Simulation summary

Calculations on stannite-type copper cadmium tin selenide (+4.5% uniaxial strain along [001]) with PET-MAD-S 1.6 (machine-learned potential) yield a lowest optical phonon at the zone centre (negative if imaginary) of 52.70 cm⁻¹.